Calculated properties

When Cs₅AuTe₂ (space group C2/c) is calculated with PBE, the enthalpy of formation is -0.81 eV per atom.
When U₄CPS₂ (space group R3̄m) is calculated with r2SCAN, the enthalpy of formation is -1.28 eV per atom.
When Sc2CF2 (space group R-3m) is calculated with r2SCAN+rVV10, the enthalpy of formation is -2.70 eV per atom.
When BiOI (space group Cmcm) is calculated with r2SCAN+rVV10, the enthalpy of formation is -1.08 eV per atom.